Simulation summary

3-atom Ru cluster on the Ag(111) surface, most favorable lying-down configuration by r²SCAN+rVV10 → shortest Ru-Ru distance within the cluster 2.42 Å, shortest distance to a surface Ag atom 2.69 Å, net Bader charge on the cluster 0.16 e, net Hirshfeld spin moment on the cluster 7.2 μB, adhesion energy against the free cluster frozen in this shape (positive if bound) 5.43 eV
2-atom Ru cluster on the Pt(111) surface, most favorable lying-down configuration by r²SCAN+rVV10 (remark: its magnetic state differs between methods) → shortest Ru-Ru distance within the cluster 2.35 Å, shortest distance to a surface Pt atom 2.47 Å, net Bader charge on the cluster 0.71 e, net Hirshfeld spin moment on the cluster 4.0 μB, adhesion energy against the free cluster frozen in this shape (positive if bound) 7.15 eV
a 6-atom Ru cluster on bare NiAl(110), lowest heaped or upright form by r²SCAN+rVV10 (remark: its magnetic state differs between methods) → shortest Ru-Ru distance within the cluster 2.47 Å, shortest distance to a surface Al atom 2.36 Å, net Bader charge on the cluster -2.26 e, net Hirshfeld spin moment on the cluster 9.2 μB, adhesion energy against the free cluster frozen in this shape (positive if bound) 13.58 eV
Ru_4 supported on α-cristobalite SiO2(101) at a surface NH2 coverage of 4.9 nm⁻², most favorable lying-down configuration by r²SCAN+rVV10 (remark: may include a change of the surface itself; the surface is metastable, as it has a lower form; the flat form isn't level) → shortest Ru-Ru distance within the cluster 2.23 Å, shortest distance to a surface N atom 2.21 Å, net Bader charge on the cluster -0.12 e, net Hirshfeld spin moment on the cluster 0.1 μB, adhesion energy against the free cluster frozen in this shape (positive if bound) 2.60 eV